BaTeSe$_{2}$ [P4mm, No. 99], Bi$_{\mathrm{Se}}$, Bi doping level: 12.5% by r²SCAN (remark: doubtful: this method may have relaxed the cell to another structure than the given one) → DOS within ~0.4 eV of E$_{F}$ 0.254 states/eV per atom
PdCuIn$_{4}$ [P4/mmm, No. 123] by r2SCAN+rVV10 (remark: doubtful) → DOS within ~0.4 eV of E$_{F}$ 0.340 states/eV per atom
CoNi6Ge4 [P3m1], neutral Ge vacancy (next to 8 Ni), 33-atom cell by rev-vdW-DF2 → DOS within ~0.4 eV of E$_{F}$ 0.647 states/eV per atom
D03 Fe$_{3}$Ga [Fm$\bar{3}$m, No. 225], Ni$_{\mathrm{Ga}}$, Ni doping level: 25% by vdW-DF2 → DOS within ~0.4 eV of E$_{F}$ 1.086 states/eV per atom, spin polarisation near the Fermi level -46.86 %, net μ$_{spin}$ per cell 27.56 Bohr magnetons, maximum atom-resolved spin moment 2.401 Bohr magnetons
YScNb$_{2}$Ge$_{2}$ [P4mm, No. 99], Sc$_{\mathrm{Y}}^{0}$, 24-atom simulation cell by r²SCAN → DOS within ~0.4 eV of E$_{F}$ 0.746 states/eV per atom
NbNi$_{5}$ [F$\bar{4}$3m, No. 216], Ni$_{\mathrm{Nb}}^{0}$, 24-atom simulation cell by r2SCAN+rVV10 → DOS within ~0.4 eV of E$_{F}$ 1.030 states/eV per atom, spin polarisation near the Fermi level -37.18 %, net μ$_{spin}$ per cell 6.806 Bohr magnetons, maximum atom-resolved spin moment 0.999 Bohr magnetons
Zr$_{4}$CoCu$_{3}$ [Pmm2, No. 25] by GGA-PBEsol → DOS within ~0.4 eV of E$_{F}$ 0.989 states/eV per atom
cubic Laves phase NbCr$_{2}$, Pt$_{\mathrm{Nb}}$, 1 of 8 replaced by HSE → DOS within ~0.4 eV of E$_{F}$ 0.571 states/eV per atom
Fe$_{3}$Ge [Pm$\bar{3}$m, No. 221], Sc$_{\mathrm{Fe}}$, 1 of 24 replaced by SOGGA → DOS within ~0.4 eV of E$_{F}$ 0.872 states/eV per atom, spin polarisation near the Fermi level -33.41 %, net μ$_{spin}$ per cell 50.96 Bohr magnetons, maximum atom-resolved spin moment 2.354 Bohr magnetons
MnFe3Ni [Fmm2] by MVS → DOS within ~0.4 eV of E$_{F}$ 0.723 states/eV per atom, spin polarisation near the Fermi level -48.13 %, maximum atom-resolved spin moment 3.184 Bohr magnetons
AuAg$_{2}$ [I4$_{1}$/amd, No. 141] by LDA → DOS within ~0.4 eV of E$_{F}$ 0.294 states/eV per atom
Rh3Cu3S8 [R-3m], neutral S vacancy (next to 2 Cu and 2 Rh), 28-atom cell by HSE → DOS within ~0.4 eV of E$_{F}$ 0.363 states/eV per atom